First-principles data

| formula | symmetry | method | result |
|---|---|---|---|
| Nb3SIBr3Cl3 | P3m1 | r²SCAN+rVV10 | quadrupole coupling size (S) 3.68 MHz; highest NQR line (S) 1.84 MHz; field gradient Vzz (I) -4.93 ×10²¹ V/m²; field gradient's asymmetry (I) 0.00; quadrupole coupling size (I) 82.0 MHz; highest NQR line (I) 24.6 MHz |
| Ti2RuAl3 | P63/mmc | r²SCAN | quadrupole coupling size (Ru) 22.2 MHz; highest NQR line (Ru) 6.67 MHz; field gradient Vzz (Al) -1.75 ×10²¹ V/m²; field gradient's asymmetry (Al) 0.86; quadrupole coupling size (Al) 6.21 MHz; highest NQR line (Al) 1.68 MHz |
| Bi6TiV2O16 | C2 | r²SCAN | quadrupole coupling size (V) 4.51 MHz; highest NQR line (V) 0.887 MHz |
| GdNiGe | Pnma | r²SCAN | quadrupole coupling size (Ni) 12.0 MHz; highest NQR line (Ni) 6.68 MHz; field gradient Vzz (Ge) 6.15 ×10²¹ V/m²; field gradient's asymmetry (Ge) 0.24; quadrupole coupling size (Ge) 29.2 MHz; highest NQR line (Ge) 4.84 MHz |